{"compound": "InGaZnO4 in a low-density amorphous state at 4.75 g/cm³", "system": "O atom (bonded to 1 In, 1 Ga and 1 Zn; 2.61 Å from the defect) at interstitial H (charge +1; as a hydroxyl; nearest metals Ga at 2.4 Å, In at 2.6 Å, Zn at 2.8 Å, Ga at 3.2 Å and Zn at 3.3 Å)", "method": "r²SCAN", "remark": "not checked against measurements; a learned potential made the glass; without the cell's charged background, about 0.2 eV higher per unit of positive charge; with the core hole its sign may differ", "O 1s binding energy shift in the initial-state approximation, relative to the O mean in the pristine film [eV]": -0.32, "initial-state ΔBE(O 1s) vs. the same atom without the defect [eV]": 0.29}
{"compound": "B-O bond cleavage in B(OH)F-OSi(OH)3 (a borosilicate glass cluster model) by F⁻ in aqueous solution", "system": "3 additional explicit water molecules, 1 M etchant, associative pathway, not the lowest path found", "method": "LC-ωPBE-D3(BJ)/SMD//B3LYP-D4", "remark": "this method missed its lab check", "ΔG‡ at 25 °C (maximum rise in G from the reactants or any prior minimum) [kJ/mol]": 98.9}
{"compound": "Ir(111), with a quarter layer of O in fcc hollows (2×2)", "system": "surface Ir atom (bonded to 9 Ir, and to C and Al of the adsorbate; 1.0 Å below the adsorbate-free surface's top heavy atom) beside reacted AlEt3 (split into C4H10Al (on Ir and O) and C2H5 (on O)), coverage 0.98 per nm²", "method": "RPBE ΔSCF on r²SCAN+rVV10 geometries", "remark": "its lab check passed, but had no case like this; other products may be lower", "Fermi-referenced Ir 4f7/2 XPS binding energy calibrated to a single measured peak [eV]": 60.41, "Ir 4f7/2 CLS relative to the substrate component [eV]": -0.40}
{"compound": "H3PO4 + GeF(OH)3 → HF + P(O)(OH)2(OGe(OH)3) in aqueous solution", "system": "in pure water, 1 M undissociated molecules, continuum solvation only", "method": "r²SCAN-D4/SMD//B3LYP-D4", "remark": "checked against only a few measurements; the continuum hydrates HF too weakly", "ΔG of reaction (25 °C) [kJ/mol]": 31.0}
{"compound": "reaction Ru(hfac)2(CO)2* → Ru(hfac)2(CO)* + CO* on Ru(0001)", "system": "hfac: hexafluoroacetylacetonate", "method": "RPBE//rev-vdW-DF2", "remark": "this method puts whole depositions too far uphill", "reaction energy with each species adsorbed separately [eV]": -1.36}
{"compound": "argon–zinc neutral-atom pair in isolation", "system": "lowest electronic state found, positive when Zn carries the partial positive charge", "method": "scalar-relativistic r²SCAN", "dipole moment at a separation of 0.5 Å [D]": -5.05, "dipole moment at a separation of 0.6 Å [D]": -1.35, "dipole moment at a separation of 0.7 Å [D]": -0.45, "dipole moment at a separation of 0.8 Å [D]": -1.46, "dipole moment at a separation of 0.9 Å [D]": -2.29, "dipole moment at a separation of 1 Å [D]": -3.03}
{"compound": "bare W(110)", "system": "reaction MoCl5 → MoCl4* + Cl* at a full inhibitor layer of aniline (bound by aniline → C6H6N* + ½ H2; 2.0 per nm²), less one molecule per cell,, 1.48 nm² cell, gas at 10 Pa", "method": "transition-state theory on r²SCAN+rVV10", "remark": "not checked against measurements; the product can fall back, so it assumes a further step that takes 1 s; with estimated vibrations", "log₁₀ of the net reaction rate per surface site (s⁻¹) at 250 °C, side reactions ignored": 1.7, "log₁₀ of the net reaction rate per surface site (s⁻¹) at 400 °C, side reactions ignored": 1.5, "log₁₀ of the net reaction rate per surface site (s⁻¹) at 550 °C, side reactions ignored": 1.4}
{"compound": "gas-phase dissociative ionization e⁻ + GaF3(OMe2) → GaF2(OMe2)⁺ + F + 2 e⁻", "method": "r²SCAN-D4//ωB97X-D3(BJ)", "remark": "not checked against measurements", "0 K thermochemical threshold energy [eV]": 12.65}
{"compound": "4H-SiC", "space_group": "P63mc", "system": "interstitial N next to interstitial N, 4H polytype, charge 0, on the C site with 4 Si at 1.89 Å", "method": "r²SCAN", "remark": "such values missed their lab check; the frozen core may make Si's shifts 10 to 20% too large", "Si 2p binding energy shift relative to defect-free bulk in the initial-state approximation (single atom 3.4 Å from the defect centre) [eV]": -0.27}
{"compound": "the first transition state in the aqueous cleavage of the Si-Cl bond of SiCl3-Cl by F⁻", "system": "3 further explicit waters, etchant at 1 mol/L, associative path; at this point: Si-F forms", "method": "ωB97M-V/SMD//B3LYP-D4", "WBI of the Si–Cl bond to the leaving group": 0.81, "partial charge on the central Si from IAO population analysis [e]": 1.19, "IAO-derived partial atomic charge on the Cl being displaced [e]": -0.36, "WBI of the forming Si–F bond": 0.10}
{"compound": "the gas-phase ion-pair formation e⁻ + Si(OMe)(OEt) → Si(OMe)⁺ + OEt⁻ + e⁻", "method": "PBE0-D3(BJ)//ωB97X-D3(BJ)", "remark": "not checked against measurements", "0 K thermochemical threshold energy [eV]": 9.39}
{"compound": "CHF3 adsorption complex on hydroxylated m-HfO2(-111) (2.3 terminal OH/nm², 2.3 bridging OH/nm², 2.3 H2O/nm²)", "system": "molecular adsorption, coverage 0.76 nm⁻²", "method": "r²SCAN+rVV10", "shortest bond from adsorbate F to surface Hf [Å]": 2.56, "largest-magnitude change in C-F bond length on adsorption (signed) [Å]": 0.046, "largest-magnitude change in C-H bond length on adsorption (signed) [Å]": -0.005}